First-principles data

amorphous tungsten-nickel-boron-phosphorus (35 at.% W, 25 at.% Ni, 15 at.% B and 25 at.% P) was studied in DFT-r2SCAN (remark: a learned potential made the glass; this method failed its lab check), where its total thermal conductivity (100 K) equals 1.47 W/(m K), its total thermal conductivity (150 K) equals 2.07 W/(m K), its total thermal conductivity (200 K) equals 2.64 W/(m K), its total thermal conductivity (250 K) equals 3.20 W/(m K), its total thermal conductivity (400 K) equals 4.90 W/(m K) and its total thermal conductivity (500 K) equals 6.07 W/(m K).
Within r2SCAN+rVV10, a-In₂₄.₉Zn₁₁.₄Ga₅.₉O₅₇.₇ (remark: a learned potential made the glass) is found to have a harmonic heat capacity (500 K) of 0.460 J/(g K) and a harmonic heat capacity (600 K) of 0.473 J/(g K).